1. RuMgSc₂ in P4/mmm, tetragonal: r2SCAN meta-GGA Mg NQCC (absolute value) 0.421 MHz, highest zero-field quadrupole resonance frequency of the Mg nuclei 0.126 MHz, principal component of the electric field gradient at the ruthenium site 5.59 ×10²¹ V/m², (Vxx − Vyy)/Vzz at the Ru site 0.00, Ru NQCC (absolute value) 62.2 MHz, highest zero-field quadrupole resonance frequency of the Ru nuclei 18.7 MHz
2. Sr2Mg3Pd2 in C2/m: r2SCAN meta-GGA Pd NQCC (absolute value) 91.5 MHz, highest zero-field quadrupole resonance frequency of the Pd nuclei 24.6 MHz
3. K4Ru2OF10 in I4/mmm: r2SCAN meta-GGA O NQCC (absolute value) 0.491 MHz, highest zero-field quadrupole resonance frequency of the O nuclei 0.147 MHz
4. Sn₂AlLa in P4/mmm, tetragonal: r2SCAN meta-GGA Al NQCC (absolute value) 6.86 MHz, highest zero-field quadrupole resonance frequency of the Al nuclei 2.06 MHz, principal component of the electric field gradient at the tin site 16.7 ×10²¹ V/m², (Vxx − Vyy)/Vzz at the Sn site 0.57
5. Pd₄MnBa₂As₃ in P-4m2, tetragonal: r2SCAN meta-GGA Mn NQCC (absolute value) 32.6 MHz, highest zero-field quadrupole resonance frequency of the Mn nuclei 9.77 MHz
6. CaBrCl (calcium bromide chloride) in P3m1, trigonal: r2SCAN+rVV10 Br NQCC (absolute value) 7.64 MHz, highest zero-field quadrupole resonance frequency of the Br nuclei 3.82 MHz, principal component of the electric field gradient at the chlorine site -2.44 ×10²¹ V/m², (Vxx − Vyy)/Vzz at the Cl site 0.00, Cl NQCC (absolute value) 4.82 MHz, highest zero-field quadrupole resonance frequency of the Cl nuclei 2.41 MHz
7. SiTeS in P21/c: r2SCAN+rVV10 S NQCC (absolute value) 21.7 MHz, highest zero-field quadrupole resonance frequency of the S nuclei 11.7 MHz
8. TaTi₂ZrN₄ in P2/m, monoclinic: r2SCAN meta-GGA Ta NQCC (absolute value) 167 MHz, highest zero-field quadrupole resonance frequency of the Ta nuclei 32.8 MHz